With harmonic transition-state theory on optB88-vdW//rev-vdW-DF2, we obtain for the surface reaction CH3NH2* → CH3NH* + H* on the Ni-terminated δ-Ni2Si(100) surface (axes b < a < c) (remark: the same calculation in rev-vdW-DF2 missed its lab check on barriers) a base-10 logarithm of the forward reaction rate constant in s⁻¹ at 200 °C of -1.2, a base-10 logarithm of the forward reaction rate constant in s⁻¹ at 300 °C of 1.2, a base-10 logarithm of the forward reaction rate constant in s⁻¹ at 400 °C of 2.8, a log₁₀(k_−1/s⁻¹), reverse step, per site with θ = 1 for each reacting adsorbate, T = 300 °C of 2.6 and a reactive sticking coefficient at 300 °C (log10) of -3.3.
Calculations on the reaction cyclo[CH2CH2CH2CHCH]* → cyclo[CH2CH2CHCHCH]* + H* on Al-terminated Al3Ta(110) with harmonic transition-state theory on rev-vdW-DF2 (remark: this method missed its lab check on barriers) yield a base-10 logarithm of the forward reaction rate constant in s⁻¹ at 200 °C of 3.2, a base-10 logarithm of the forward reaction rate constant in s⁻¹ at 300 °C of 4.9, a base-10 logarithm of the forward reaction rate constant in s⁻¹ at 400 °C of 6.2 and a reactive sticking coefficient at 300 °C (log10) of -7.5.
Calculations on the reaction Ti(CH3CH(CH2)CH3)Br3* → Ti(CH3C(CH2)CH3)Br3* + H* on Al-terminated Al3Ti(110) with harmonic transition-state theory on RPBE//rev-vdW-DF2 (remark: further bonds break past the saddle) yield a base-10 logarithm of the forward reaction rate constant in s⁻¹ at 200 °C of 6.1, a base-10 logarithm of the forward reaction rate constant in s⁻¹ at 300 °C of 7.3, a base-10 logarithm of the forward reaction rate constant in s⁻¹ at 400 °C of 8.2 and a log₁₀(k_−1/s⁻¹), reverse step, per site with θ = 1 for each reacting adsorbate, T = 300 °C of 12.6.
With harmonic transition-state theory on RPBE//rev-vdW-DF2, we obtain for the reaction SiO* → O* + Si* on Rh(111) a base-10 logarithm of the forward reaction rate constant in s⁻¹ at 200 °C of -2.4, a base-10 logarithm of the forward reaction rate constant in s⁻¹ at 300 °C of 0.2, a base-10 logarithm of the forward reaction rate constant in s⁻¹ at 400 °C of 2.0, a log₁₀(k_−1/s⁻¹), reverse step, per site with θ = 1 for each reacting adsorbate, T = 300 °C of 7.1 and a reactive sticking coefficient at 300 °C (log10) of 0.0.
With harmonic transition-state theory on optB88-vdW//rev-vdW-DF2, we obtain for the reaction CH3C(CH2)NC(CH3)N* → CH3C(CH)NC(CH3)N* + H* on Al/Ni-terminated NiAl(110) (remark: the same calculation in rev-vdW-DF2 missed its lab check on barriers) a base-10 logarithm of the forward reaction rate constant in s⁻¹ at 200 °C of 4.2, a base-10 logarithm of the forward reaction rate constant in s⁻¹ at 300 °C of 5.5, a base-10 logarithm of the forward reaction rate constant in s⁻¹ at 400 °C of 6.5 and a log₁₀(k_−1/s⁻¹), reverse step, per site with θ = 1 for each reacting adsorbate, T = 300 °C of 6.7.
Calculations on the reaction cyclo[CCCHCHCH]* → CHCHCHCC* on Al-terminated RuAl(100) with harmonic transition-state theory on r²SCAN+rVV10//rev-vdW-DF2 (remark: the same calculation in rev-vdW-DF2 missed its lab check on barriers) yield a base-10 logarithm of the forward reaction rate constant in s⁻¹ at 200 °C of -6.1, a base-10 logarithm of the forward reaction rate constant in s⁻¹ at 300 °C of -2.6, a base-10 logarithm of the forward reaction rate constant in s⁻¹ at 400 °C of -0.2 and a log10(k_rev/s⁻¹) at 300 °C of 10.4.
With harmonic transition-state theory on RPBE//rev-vdW-DF2, we obtain for NH3(a) → NH2(a) + H(a) on the Mo(110) surface with a preadsorbed chlorine density of 8.9 atoms/nm² (1.12 nm² surface supercell) (remark: the layer rearranges into a higher form than its reference, and a lower one may exist; the barrier may be too high, as the path starts above the reactants' lowest state; the reactant is unbound in this method, so this means little) a base-10 logarithm of the forward reaction rate constant in s⁻¹ at 200 °C of -1.6, a base-10 logarithm of the forward reaction rate constant in s⁻¹ at 300 °C of 0.9 and a base-10 logarithm of the forward reaction rate constant in s⁻¹ at 400 °C of 2.6.
Calculations on the reaction SiCl2CH2CHCH2* → SiClCH2CHCH2* + Cl* on Ni/Si-terminated NiSi(111) with harmonic transition-state theory on RPBE//rev-vdW-DF2 yield a base-10 logarithm of the forward reaction rate constant in s⁻¹ at 200 °C of 11.5, a base-10 logarithm of the forward reaction rate constant in s⁻¹ at 300 °C of 11.8 and a base-10 logarithm of the forward reaction rate constant in s⁻¹ at 400 °C of 12.0.
Calculations on the surface reaction SiF2I_ads → SiF2_ads + I_ads on CoSi(100), Co/Si termination with harmonic transition-state theory on RPBE//rev-vdW-DF2 yield a base-10 logarithm of the forward reaction rate constant in s⁻¹ at 200 °C of 11.3, a base-10 logarithm of the forward reaction rate constant in s⁻¹ at 300 °C of 11.6, a base-10 logarithm of the forward reaction rate constant in s⁻¹ at 400 °C of 11.8 and a log₁₀(k_−1/s⁻¹), reverse step, per site with θ = 1 for each reacting adsorbate, T = 300 °C of 11.7.
Calculations on the reaction Al(CH3CH(CH2)CH3)Br* → Al(CH3CH(CH2)CH3)* + Br* on Al/Sc-terminated Al3Sc(111) with harmonic transition-state theory on rev-vdW-DF2 (remark: this method missed its lab check on barriers) yield a base-10 logarithm of the forward reaction rate constant in s⁻¹ at 200 °C of 11.4, a base-10 logarithm of the forward reaction rate constant in s⁻¹ at 300 °C of 11.6, a base-10 logarithm of the forward reaction rate constant in s⁻¹ at 400 °C of 11.7 and a log₁₀(k_−1/s⁻¹), reverse step, per site with θ = 1 for each reacting adsorbate, T = 300 °C of 11.2.
Calculations on *CH3C(CH3)C(CH3)CH3 → *CH3C(CH2)C(CH3)CH3 + *H over Ru(10-15) with harmonic transition-state theory on rev-vdW-DF2 (remark: this method missed its lab check on barriers) yield a base-10 logarithm of the forward reaction rate constant in s⁻¹ at 200 °C of 11.5, a base-10 logarithm of the forward reaction rate constant in s⁻¹ at 300 °C of 11.8, a base-10 logarithm of the forward reaction rate constant in s⁻¹ at 400 °C of 11.9, a log₁₀(k_−1/s⁻¹), reverse step, per site with θ = 1 for each reacting adsorbate, T = 300 °C of 6.0 and a reactive sticking coefficient at 300 °C (log10) of 0.0.
With harmonic transition-state theory on rev-vdW-DF2, we obtain for W(CH3)2* + H* -> W(CH3)* + CH4* on W (110) (remark: this method missed its lab check on barriers) a log10 of the forward rate coefficient in s⁻¹ per surface site at 200 °C, for unit coverages of the reactants of -6.2, a log10 of the forward rate coefficient in s⁻¹ per surface site at 300 °C, for unit coverages of the reactants of -2.3, a log10 of the forward rate coefficient in s⁻¹ per surface site at 400 °C, for unit coverages of the reactants of 0.4 and a log₁₀(k_−1/s⁻¹), reverse step, per site with θ = 1 for each reacting adsorbate, T = 300 °C of 3.7.